Within HSE06 on r2SCAN geometries, an O atom (bonded to 3 Zn; 3.21 Å from the defect) at an O vacancy (charge 0; the missing O was bonded to 4 Zn; nearest metals Zn at 1.6 Å, Zn at 1.7 Å, Zn at 1.8 Å, Zn at 2.0 Å and Zn at 3.4 Å) in amorphous In-Zn oxide (In:Zn = 1:5) (remark: such values missed their lab check; a learned potential made the glass) is found to have a ¹⁷O C_Q of 4.80 MHz.

Within DFT (PBEsol), the band of the Si-N stretch of N bonded to two C, Hf and Si (one mode per cell) at the reacting site after the step HfCp(NMe2)3 → Hf(C5H5)(NMe2)2* + NMe2* on clean p(2×2)-reconstructed Si(100) surface with asymmetric dimers (in-plane cell area of 1.2 nm²) (remark: the product may have lower forms) is found to have a harmonic wavenumber of 545 cm-1.